When CdHg2Se3 (P3m1) is calculated with r2SCAN, the E_f is -0.42 eV per atom.

We ran r2SCAN on AgIrCuAl3 (P2/m) and found that its E_f is -0.31 eV per atom.

When Mg3Zn3Se5Te (P3m1) is calculated with PBEsol+SOC (remark: doubtful: it includes the strain energy of another functional's geometry), the E_f is -0.87 eV per atom.

We ran r2SCAN on CoNi2Pt3Cu6 (C2/m) and found that its E_f is -0.01 eV per atom.

We ran r2SCAN on In5As3Sb2 (Imm2) and found that its E_f is -0.32 eV per atom.

When Ba3SiSe2S2O (Cm) is calculated with r2SCAN+D3(BJ)-ATM, the E_f is -2.16 eV per atom.

When ZnSiPSb (I212121) is calculated with PET-OMat-S+D3(BJ) (machine-learned potential), the E_f is -0.04 eV per atom.

We ran r2SCAN+rVV10 on Cd6HgS6Se (R3m) and found that its E_f is -0.74 eV per atom.

When MgHgPb2As3P (P1) is calculated with PBEsol, the E_f is 0.04 eV per atom.

When Ca2Rh2Mg (Immm) is calculated with PET-OMAD-S (machine-learned potential), the E_f is -0.35 eV per atom.

We ran RPA@r2SCAN on La3FeGe (P4mm) and found that its E_f is 0.03 eV per atom.

When Au3Ag2In (P-6m2) is calculated with PET-OMAD-S (machine-learned potential), the E_f is 0.02 eV per atom.

We ran PBEsol on SrMgPd2Zn2 (P-3m1) and found that its E_f is -0.51 eV per atom.

We ran PET-MAD-S 1.6 (machine-learned potential) on Fr2BaPbF6 (R3) and found that its E_f is -3.15 eV per atom.

We ran r2SCAN+D3(BJ)-ATM on RbLi2InBr4Cl2 (P-1) and found that its E_f is -1.76 eV per atom.

When MgBe5S2Te4 (P3m1) is calculated with HSE06, the E_f is -0.65 eV per atom.

When TaNi2P2 (P-3m1) is calculated with HSE06, the E_f is -0.71 eV per atom.

We ran r2SCAN+D3(BJ)-ATM on NbMo7C4 (P3m1) and found that its E_f is -0.19 eV per atom.

When Hf2TaSe3Te3 (P3m1) is calculated with optB88-vdW, the E_f is -0.99 eV per atom.

When Ga6NP4As (R3) is calculated with LDA, the E_f is -0.39 eV per atom.

When GeHfO4 (Cmmm) is calculated with PBEsol, the E_f is -2.62 eV per atom.

When Mg2Cd2TeS3 (Pm) is calculated with PET-MAD-S 1.6 (machine-learned potential), the E_f is -1.04 eV per atom.

We ran HSE06 on In2Ga2P2SbAs (P2) and found that its E_f is -0.31 eV per atom.

When YSF (P4/nmm) is calculated with SevenNet-l3i5 (machine-learned potential), the E_f is -2.66 eV per atom.